Calculated properties

Calculations on ordered Hf<sub>3</sub>Te<sub>0.75</sub>S<sub>0.25</sub> in P1 (+1.2% equibiaxial strain in (001)) with hybrid DFT (HSE06) yield a density of states within about 0.4 eV of the Fermi level of 0.478 states/eV per atom. Calculations on SnMo<sub>3</sub>S<sub>6</sub>Te<sub>2</sub> in P3m1 with LDA (VWN) yield a density of states within about 0.4 eV of the Fermi level of 0.117 states/eV per atom. Calculations on ZrNbZn<sub>6</sub> in Cmmm (Cmmm site ordering) with DFT (r2SCAN) yield a density of states within about 0.4 eV of the Fermi level of 0.463 states/eV per atom and an energy relative to the P4/mmm order of -0.158 meV/atom. With r2SCAN+SOC, we obtain for Ta12RhAuSb2 in Pmm2 a density of states within about 0.4 eV of the Fermi level of 0.739 states/eV per atom. Calculations on Pt<sub>4</sub>CoNi in P4/nmm with hybrid DFT (HSE06) yield a density of states within about 0.4 eV of the Fermi level of 0.372 states/eV per atom, a spin polarisation near the Fermi level of -16.40 % and a largest spin moment on one atom of 2.439 μB. Calculations on GaAl<sub>2</sub>N<sub>2</sub>As in P3m1 (+1.5% equibiaxial strain in (10-10)) with hybrid DFT (HSE06) yield a density of states within about 0.4 eV of the Fermi level of 0.086 states/eV per atom. Calculations on CrPt<sub>12</sub>Zn<sub>3</sub> in P4/mmm (-1.5% equibiaxial strain in (001)) with DFT (r2SCAN) yield a density of states within about 0.4 eV of the Fermi level of 0.784 states/eV per atom, a spin polarisation near the Fermi level of 13.36 %, a largest spin moment on one atom of 2.989 μB, an energy relative to the unstrained cell of 6.250 meV/atom and a mean in-plane stress, positive in tension of -4.709 GPa. Calculations on HfZrGa2 in I-4m2 with DFT (r2SCAN) yield a density of states within about 0.4 eV of the Fermi level of 0.539 states/eV per atom. With OFR2, we obtain for HfV<sub>2</sub>Ta<sub>6</sub>C<sub>6</sub> in Immm a density of states within about 0.4 eV of the Fermi level of 0.463 states/eV per atom. Calculations on Cr<sub>3</sub>AgSe<sub>8</sub> in C2/m with DFT-PBEsol yield a density of states within about 0.4 eV of the Fermi level of 0.420 states/eV per atom and a spin polarisation near the Fermi level of 36.95 %. Calculations on Re<sub>3</sub>Pt<sub>12</sub>Cu in P4/mmm with MN15-L yield a density of states within about 0.4 eV of the Fermi level of 1.099 states/eV per atom. With N12, we obtain for Ni10SnSiSe4 in Cmmm (-1.6% uniaxial strain along [001]) a density of states within about 0.4 eV of the Fermi level of 0.589 states/eV per atom. With DFT-PBEsol, we obtain for Nb<sub>15</sub>In in Pm-3m (+1.5% shear deformation between [001] and [110]) a density of states within about 0.4 eV of the Fermi level of 1.090 states/eV per atom, an energy relative to the unstrained cell of 0.356 meV/atom and a shear stress of 0.445 GPa. With rSCAN, we obtain for ZrTiVN<sub>3</sub> in P3m1 a density of states within about 0.4 eV of the Fermi level of 0.558 states/eV per atom. With r2SCAN+rVV10, we obtain for PtPdNi<sub>6</sub>Si<sub>4</sub> in Pm a density of states within about 0.4 eV of the Fermi level of 0.337 states/eV per atom. Calculations on Pt<sub>6</sub>Cu<sub>8</sub>SnPb in P-1 (-1.5% equibiaxial strain in (001)) with DFT-PBEsol yield a density of states within about 0.4 eV of the Fermi level of 0.344 states/eV per atom, an energy relative to the unstrained cell of 4.749 meV/atom and a mean in-plane stress, positive in tension of -3.671 GPa.